According to DFT (PBEsol), the (110) surface of Mo (Im-3m) (15.4 Å film) (remark: doubtful: it includes the strain energy of another functional's geometry) has a surface energy of 3.20 J m⁻². Experiment gives Mo (Im-3m) a mean surface energy of 2.6 J/m².
According to HSE06@PBE, the (11-20) face of GeSnSSe (R3m) (8.0 Å thick film) has a calculated band-gap energy of 1.24 eV.
At the HSE06@PBE level, Al2PAs (R3m) shows a calculated band-gap energy of 2.06 eV.
According to hybrid DFT (HSE06), rock-salt BaO (Fm-3m) has a calculated lowest direct band-gap energy E_dir of 3.249 eV. Experimentally, it has a smallest direct gap of 3.98 eV (NaCl type, single crystal, 2 K, direct gap at X point).
At the PBE+D3(BJ) level, Cs2AgGaCl6 (P-3m1) (remark: doubtful: it includes the strain energy of another functional's geometry) shows a formation energy from the elements of -1.47 eV per atom.
According to rev-vdW-DF2, ordered In0.25Ga0.75Se (Cm) has a formation energy from the elements of -0.53 eV per atom.
According to DFT (PBE), the (010) face of AlGaInP3 (Imm2) (8.0 Å thick film) has a surface energy of 0.71 J m⁻².
At the DFT (LDA) level, Bi at the S position (Bi_S) in WTaSSe3 (P3m1) (1-in-4 replacement) (remark: doubtful: it includes the strain energy of another functional's geometry) shows a substitution energy of 2.73 eV.
At the DFT (PBEsol) level, SnZrHf2Pb4O12 (Amm2) shows an electron band mass of 0.32 m₀.
At the HSE06@PBE level, a two-dimensional (2D) nanosheet of GaTeCl (Pnnm) (number of layers: 1) shows a calculated band-gap energy of 3.19 eV.
According to rev-vdW-DF2, a neutral Pt-site vacancy (V_Pt) in PtTe (R-3m) (Pt-rich environment, 28 atoms per supercell) has a defect formation enthalpy ΔHf of 1.87 eV.
According to revPBE, the (10-10) face of wurtzite aluminium arsenide (13.9 Å thick film) has an ionization potential of 5.16 eV. As measured, AlAs (F-43m) has an ionisation energy of 6 eV.
At the vdW-DF level, Pt4S2SbSe5 (Pm) (middle dopant–dopant configuration) shows an average DOS within approximately ±0.4 eV of the Fermi level of 0.284 states/eV per atom.
According to DFT (PBE), Au at the Cu position (Au_Cu) in Al5Cu (Cmmm) (1-in-6 replacement) has an average DOS within approximately ±0.4 eV of the Fermi level of 0.351 states/eV per atom.
At the DFT (PBE) level, the (001) face of pyrite-type germanium(IV) oxide (7.1 Å thick film) shows an ionization potential of 7.92 eV.
At the DFT (PBEsol) level, Ta at the Mo position (Ta_Mo) in Mo2Zr Laves phase (1-in-16 replacement) shows a unit-cell parameter a of 7.541 Å, an average distance from the impurity site to the 6 nearest atoms of 2.697 Å and a per-atom volume change ΔV/V0 of 0.651 %.
According to PBEsol+D3, the (10-10) face of 2H-aluminum monophosphide (13.4 Å thick film) has an ionization potential of 5.75 eV.
According to PBE+D3(BJ), a neutral Se-site vacancy (V_Se) in Bi2MnSe2Te2 (R-3m) (periodic cell with 28 atoms) has an average outward displacement of the defect's nearest neighbors of -0.017 Å and a maximum host-atom displacement of 0.184 Å.
At the DFT (PBEsol) level, Ga at the Cd position (Ga_Cd) (site 1 of 3) in ordered Cd0.5Zn0.5O (Cm) (x_Ga = 11.1%) shows a unit-cell parameter a of 12.31 Å, a unit-cell edge length b of 3.375 Å, a unit-cell parameter c of 8.149 Å, an average distance from the impurity site to the 4 nearest atoms of 1.879 Å and a per-atom volume change ΔV/V0 of -1.788 %.
At the DFT (PBEsol) level, the (110) surface of CoCuAl (F-43m) (7.7 Å film) shows an avg. NN distance rNN of 2.354 Å, a geometric slab thickness excluding atomic radii of 5.697 Å and a shortest interatomic distance of 2.303 Å.
At the DFT (PBEsol) level, ordered Sc0.75Ga0.25N (C2/m) (remark: doubtful: it relaxed to a cell whose proportions differ from the given one's by over 8%) shows a hole effective mass (harmonic mean over directions) of 0.459 m₀.
At the DFT (r2SCAN) level, a neutral P vacancy in TiP (Fm-3m) (32-atom cell) shows an average DOS within approximately ±0.4 eV of the Fermi level of 0.633 states/eV per atom.
At the DFT (PBE) level, a thin (0001)-oriented layer of ordered In0.25Al0.75 (thickness ~8 Å, Ag replacing the outermost In atoms) shows an avg. NN distance rNN of 2.908 Å, a separation of the outermost nuclei along the surface normal of 4.931 Å and a nearest-neighbor distance between a substituted site and the rest of the film of 2.865 Å.
At the r²SCAN+D3(BJ) level, As at the P position (As_P) (next to 1 Mo, 4 Ta and 1 W) in MoWTa2P4 (Amm2) (1-in-12 replacement) shows an average DOS within approximately ±0.4 eV of the Fermi level of 0.323 states/eV per atom.